With WC, we obtain for Se_P (site 1 of 2) in trigonal AlB3P2As2 (P3m1) (1 in 8) an electronic DOS in a window of about ±0.4 eV centered on the Fermi energy of 0.167 states/eV per atom. With r2SCAN, we obtain for Rb4ZrTiSb4 (I222) a directionally averaged hole effective mass (harmonic mean) of 0.354 m_e and an excess enthalpy over a mechanical mixture of Ibam Rb2TiSb2 and Ibam Rb2ZrSb2 of 3.024 meV/atom. Calculations on C_i^0 in tetragonal Zr4FeGa (P4/mcc) (24-atom cell) with HISS yield an electronic DOS in a window of about ±0.4 eV centered on the Fermi energy of 0.747 states/eV per atom. Calculations on O_i^0 in cubic Pb2AlTaO6 (Fm-3m) (30-atom cell, from the pure elements) with PBEsol yield a ΔE_f of 1.82 eV. With HSE06, we obtain for the (11-20) surface plane of trigonal LaCu2InO4 (P-3m1) (9.0 Å film) a VBM depth below vacuum of 4.71 eV. With PBEsol, we obtain for V_Eu^0 in tetragonal EuRu2P2 (I4/mmm) (25-atom cell) an average outward movement of the atoms coordinating the defect site of 0.001 angstrom and a maximum host-atom displacement of 0.032 angstrom. With PBEsol, we obtain for Cu_i^0 in hexagonal CaY2Cu6 (P6/mmm) (27-atom cell) an electronic DOS in a window of about ±0.4 eV centered on the Fermi energy of 0.571 states/eV per atom. With GW (G₀W₀@r²SCAN), we obtain for S substituting for O (site 5 of 6) in MgZnSnO4 (Cm) (1 in 16) (remark: doubtful) a calculated largest energy gap near the Fermi level of 1.661 eV. Calculations on the (001) surface plane of orthorhombic TiV2Si6 (C222) (12.8 Å film) with r2SCAN yield a vacuum work function of 4.23 eV. Calculations on Cd substituting for Al (site 1 of 2) in GaAl3As4 (I-42m) (1 in 12) with LAK (remark: doubtful) yield a M_tot per cell of 0.332 Bohr magnetons and a largest atomic spin magnetic moment of 0.039 Bohr magnetons. Calculations on the (110) surface plane of orthorhombic calcium iridate (Cmcm) (9.0 Å film) with GAM (remark: doubtful) yield a net spin moment of 0.00 μB per atom. With HSE06, we obtain for the (010) surface plane of triclinic In2Al2AsSb3 (P1) (4.4 Å film) a calculated E_gap of 1.95 eV.